DFT results

potassium hexafluorostannate(IV) (K2SnF6) (P-3m1) by PBE => shear modulus (Hill average) 9.25 GPa, Young's modulus (Hill average) 24.65 GPa, elastic constant C11 46.70 GPa, elastic constant C12 17.89 GPa, elastic constant C13 14.65 GPa
HfPtS4 (P2/m) by PET-OMAD-S+D3(BJ) (machine-learned potential) => shear modulus (Hill average) 29.86 GPa, Young's modulus (Hill average) 75.03 GPa
In3PAs2 (Imm2) by PET-OMAD-S (machine-learned potential) => shear modulus (Hill average) 27.09 GPa, Young's modulus (Hill average) 70.04 GPa, Poisson's ratio (Hill average) 0.292, Vickers hardness (empirical estimate) 4.091 GPa, longitudinal speed of sound in a polycrystal 4.162 km/s, transverse speed of sound in a polycrystal 2.254 km/s
Cs2AuF4 (I4/mmm) by SevenNet-l3i5 (machine-learned potential) => shear modulus (Hill average) 8.33 GPa, Young's modulus (Hill average) 22.68 GPa, elastic constant C11 39.46 GPa, elastic constant C12 17.18 GPa, elastic constant C13 21.06 GPa, elastic constant C33 49.62 GPa
zinc-blende HfC (F-43m) by SevenNet-l3i5 (machine-learned potential) => shear modulus (Hill average) 41.33 GPa, Young's modulus (Hill average) 113.9 GPa, elastic constant C11 192.1 GPa, elastic constant C12 137.8 GPa, elastic constant C44 54.77 GPa, Poisson's ratio (Hill average) 0.378; vs lab value: HfC (Fm-3m): shear modulus 179 GPa (ceramic, 298 K, self-bonded sintered compact), Poisson's ratio 0.17 (298 K); HfC (rocksalt, Fm-3m): Young's modulus 420 GPa (298 K)
LiPbP (P42/mmc) by PET-MAD-S 1.6 (machine-learned potential) => shear modulus (Hill average) 6.35 GPa, Young's modulus (Hill average) 18.06 GPa, elastic constant C11 70.21 GPa, elastic constant C12 22.54 GPa, elastic constant C13 27.50 GPa, elastic constant C33 51.70 GPa
3C-SiC (F-43m) by PBE => shear modulus (Hill average) 184.8 GPa, Young's modulus (Hill average) 429.9 GPa, elastic constant C11 382.2 GPa, elastic constant C12 127.9 GPa, elastic constant C44 237.4 GPa; vs lab value: shear modulus 186 GPa (β), Young's modulus 430 GPa (β, cubic), C11 395 GPa (3C, single crystal), C12 142 GPa (β, single crystal, 298 K), C44 256 GPa (cubic)
HgMg2SeTe2 (I-4m2) by PET-OMAD-S (machine-learned potential) => shear modulus (Hill average) 10.86 GPa, Young's modulus (Hill average) 29.84 GPa, elastic constant C11 58.51 GPa, elastic constant C12 27.55 GPa, elastic constant C13 35.43 GPa, elastic constant C33 42.41 GPa